Simulation summary

Calculations on a surface N atom (bonded to 2 H and Si; level with the surface's top heavy atom; one of 4 alike) of NH2-functionalized α-cristobalite SiO2(101) (4.9 groups/nm²) with HSE06 ΔSCF on r²SCAN+rVV10 geometries (remark: its lab check passed, but had no case like this; one of several forms of this termination; the surface is metastable, as it has a lower form) yield a core-level N 1s binding energy (from the vacuum level, calibrated to one measured line) of 403.13 eV.
With HSE06 ΔSCF on r²SCAN+rVV10 geometries, we obtain for a surface N atom (bonded to 2 Si, and to Si of the adsorbate; 1.4 Å below the adsorbate-free surface's top heavy atom) beside the adsorbed product of the step N-H* + N-Si(SiCl3)Cl2* → (N)2Si(SiCl3)Cl* + HCl (earlier: Si2Cl6 binds at N-H and loses Cl as HCl; SiCl3 = trichlorosilyl) on (0001) face of beta-Si3N4 bearing 6.0 NH2 and 6.0 NH species per square nanometre (coverage 0.67 per nm²) (remark: its lab check passed, but had no case like this; the product may have lower forms) a core-level N 1s binding energy (from the vacuum level of the adsorbate-free surface, calibrated to one measured line) of 401.10 eV and a core-level N 1s binding-energy shift (relative to the substrate's own line) of 0.66 eV.